Calculated properties

cubic ZrN (space group Fm-3m), pure shear stress on the (111) plane in the [-1-12] direction | r2SCAN meta-GGA | true shear stress at a shear strain of 1.4%: 2.38 GPa | true shear stress at a shear strain of 3.5%: 5.87 GPa | true shear stress at a shear strain of 7%: 11.7 GPa | true shear stress at a shear strain of 10.5%: 17.1 GPa | true shear stress at a shear strain of 14%: 21.4 GPa | true shear stress at a shear strain of 17.5%: 24.6 GPa